compound; system; method; remark; transition-state energy relative to the gas-phase reactant [eV]
MoBr4* → MoBr3* + Br* on Cl-precovered, Si-terminated Mo3Si(110) (7.4 Cl/nm²); periodic surface cell of 1.35 square nanometres; rev-vdW-DF2; "this method missed its lab check on clean surfaces' barriers; the layer rearranges into a higher form than its reference, and a lower one may exist; any barrier to entering the layer is left out"; -0.55
the reaction HCOOH* → CHOH* + O* on Mo(321) precovered with 1.2 C6H6 per nm²; 1.67 nm² cell; RPBE//rev-vdW-DF2; any barrier to entering the layer is left out; -0.07
reaction Ni(dmap)2* → Ni(CH3N(CH3)CH2C(CH3)O)(dmap)* + H* on Al/Ni-terminated NiAl(110) precovered with 1.8 CH3CH(CH2)CH3 per nm²; 1.64 nm² cell, dmap: 1-dimethylamino-2-propoxide; r2SCAN+rVV10//rev-vdW-DF2; "the same calculation in rev-vdW-DF2 missed its lab check on clean surfaces' barriers; the barrier may be far too high, as the path may not begin at the reactant's lowest pose; any barrier to entering the layer is left out"; -0.96
the reaction Ir(cod)(Cp)* → Ir(cyclo[CCH2CH2CHCHCH2CH2CH])(Cp)* + H* on Ir(211) precovered with 7.7 O per nm²; 1.82 nm² cell, cod: 1,5-cyclooctadiene; optB88-vdW//rev-vdW-DF2; "the same calculation in rev-vdW-DF2 missed its lab check on clean surfaces' barriers; the barrier may be too high, as the path starts above the reactants' lowest state; the barrier may be too low, as DFT didn't follow the whole path; any barrier to entering the layer is left out; DFT didn't follow the whole path"; -0.70